First-principles data

At the PBEsol+DMFT level, TaNbCN in P2₁/m shows a largest persistent d-electron local moment in the paramagnet of 0.097 μ_B, a max. instantaneous d moment of 1.636 μ_B and a ratio of the quasiparticle effective mass to the band mass of 1.043. According to PBEsol+DMFT, NaVF3 in Imma has a largest persistent d-electron local moment in the paramagnet of 2.988 μ_B and a max. instantaneous d moment of 3.014 μ_B. At the PBEsol+DMFT level, V2B in I4/mcm shows a largest persistent d-electron local moment in the paramagnet of 0.085 μ_B, a max. instantaneous d moment of 1.811 μ_B and a ratio of the quasiparticle effective mass to the band mass of 1.209. At the PBEsol+DMFT level, BaSrRh2O6 in P3m1 (+2.4% biaxial strain in the (0001) plane) shows a largest persistent d-electron local moment in the paramagnet of 0.311 μ_B, a max. instantaneous d moment of 1.384 μ_B and a ratio of the quasiparticle effective mass to the band mass of 1.220. At the PBEsol+DMFT level, ScMnIr in Imma shows a largest persistent d-electron local moment in the paramagnet of 1.946 μ_B and a max. instantaneous d moment of 2.684 μ_B. According to PBEsol+DMFT, Y₃Co₇Ni₂ in R3̄m has a largest persistent d-electron local moment in the paramagnet of 0.472 μ_B, a max. instantaneous d moment of 1.513 μ_B and a ratio of the quasiparticle effective mass to the band mass of 1.773. According to PBEsol+DMFT, Sc₃Zr₃VBi₂ in P6̄2m has a largest persistent d-electron local moment in the paramagnet of 0.267 μ_B, a max. instantaneous d moment of 2.029 μ_B and a ratio of the quasiparticle effective mass to the band mass of 1.047. At the PBEsol+DMFT level, Pb₂HfNbO₆ in I4mm shows a largest persistent d-electron local moment in the paramagnet of 0.562 μ_B, a max. instantaneous d moment of 1.475 μ_B and a ratio of the quasiparticle effective mass to the band mass of 1.702. At the PBEsol+DMFT level, RuBi₂O₆ in C2/m (+1.6% biaxial strain in the (100) plane) shows a largest persistent d-electron local moment in the paramagnet of 0.310 μ_B, a max. instantaneous d moment of 1.686 μ_B and a ratio of the quasiparticle effective mass to the band mass of 1.266. According to PBEsol+DMFT, D03 Fe₃Al has a largest persistent d-electron local moment in the paramagnet of 2.208 μ_B and a max. instantaneous d moment of 2.537 μ_B. According to PBEsol+DMFT, Pt₁₂FeNi₂ in I4/m has a largest persistent d-electron local moment in the paramagnet of 2.801 μ_B and a max. instantaneous d moment of 2.965 μ_B. At the PBEsol+DMFT level, ZnMn₂CrO₆ in R3 shows a largest persistent d-electron local moment in the paramagnet of 3.749 μ_B and a max. instantaneous d moment of 3.859 μ_B. According to PBEsol+DMFT, Ta2Cr3C2N3 in P3m1 has a largest persistent d-electron local moment in the paramagnet of 0.333 μ_B, a max. instantaneous d moment of 1.929 μ_B and a ratio of the quasiparticle effective mass to the band mass of 1.283. According to PBEsol+DMFT, VPtAl in P6₃/mmc (on the lattice of MnPtAl) has a largest persistent d-electron local moment in the paramagnet of 1.804 μ_B and a max. instantaneous d moment of 2.504 μ_B. According to PBEsol+DMFT, MnCu₄ZnAlGa in P4/mmm (on the lattice of MnCu4ZnInGa) has a largest persistent d-electron local moment in the paramagnet of 3.383 μ_B and a max. instantaneous d moment of 3.548 μ_B. At the PBEsol+DMFT level, Co in P4₁32 (-2.4% biaxial strain in the (001) plane) shows a largest persistent d-electron local moment in the paramagnet of 0.753 μ_B, a max. instantaneous d moment of 1.610 μ_B and a ratio of the quasiparticle effective mass to the band mass of 2.054.